DFT results

Measurements on Si0.5Ge0.5 (alloy, amorphous) find an optical gap of 1.45 eV (film, hydrogenated a-Si,Ge:H, about 50 at.% Ge, glow discharge, Tauc plot). With HSE06@PBE, we obtain for the (10-10) surface of 2H-SiGe (hydrogen-terminated film, 13.6 Å thick) a calculated energy band gap of 1.34 eV.